First-principles data

* Au3In3Sb (space group R-3), Pb substituting for In, 1 in 12: HSE DOS within ~0.4 eV of EF 0.319 states/eV per atom
* Sr5Pd2Ag (space group Fmmm), neutral Ag-on-Pd antisite, 32-atom cell: HSE DOS within ~0.4 eV of EF 0.523 states/eV per atom
* Mo6C2AsP (space group Amm2): r²SCAN+D3(BJ)-ATM DOS within ~0.4 eV of EF 0.668 states/eV per atom
* tetragonal CaRhN (calcium rhodium nitride) (space group P42/mmc, no. 131), neutral C interstitial (C_i), 24-atom cell: LDA DOS within ~0.4 eV of EF 0.422 states/eV per atom
* hexagonal Sr2NiCuP2 (strontium nickel copper phosphide) (space group P-6m2, no. 187), neutral P self-interstitial (P_i), 24-atom cell: r²SCAN DOS within ~0.4 eV of EF 0.281 states/eV per atom
* tetragonal Mg-Zr-Al compound MgZr12Al3 (space group P4/mmm, no. 123), Sn-for-Al substitution (Sn_Al) (site 1 of 2), 1 in 6: r²SCAN+rVV10 DOS within ~0.4 eV of EF 0.871 states/eV per atom
* rhombohedral Ta-V-W compound Ta2V3W (space group R-3m, no. 166), neutral vacant vanadium site (Va_V), 24-atom cell: HSE DOS within ~0.4 eV of EF 0.484 states/eV per atom
* monoclinic Sr-Ag-Ga compound SrAg8Ga4 (space group C2/m, no. 12), neutral vacant Ag site (Va_Ag) (14-fold site), 26-atom cell: HSE DOS within ~0.4 eV of EF 0.269 states/eV per atom
* monoclinic Hf2Zr6SiCN4 (space group C2, no. 5): GGA-PBEsol DOS within ~0.4 eV of EF 0.518 states/eV per atom, alloy formation enthalpy from the Imm2 parent compounds HfZr3CN2 and HfZr3SiN2 -3.727 meV atom⁻¹
* hexagonal Zr3NbC2N2 (space group P-6m2, no. 187), W-for-Nb substitution (W_Nb), 1 in 4: GGA-PBEsol DOS within ~0.4 eV of EF 0.307 states/eV per atom
* trigonal Ta3MoN2 (tantalum molybdenum nitride) (space group P3m1, no. 156), C-for-N substitution (C_N) (next to 6 Ta), 1 in 8: HSE DOS within ~0.4 eV of EF 0.401 states/eV per atom
* monoclinic Ga6NAs4Sb (space group Cm, no. 8), neutral H interstitial (H_i), 36-atom cell: vdW-DF3-opt2 DOS within ~0.4 eV of EF 0.095 states/eV per atom